First-principles data

At the transition-state theory on r²SCAN+rVV10 with PBEsol's prefactor level, a single Ag adatom at a B step (with a triangular microfacet) of Hf(0001) (remark: this method missed its lab check on barriers; the slab's magnetism may be an artefact; only a scale, as the barrier is under 3 kT) shows a rate constant k(250 °C) per path for terrace hops of 7.9e+10 s⁻¹ and a rate constant k(400 °C) per path for terrace hops of 1.5e+11 s⁻¹.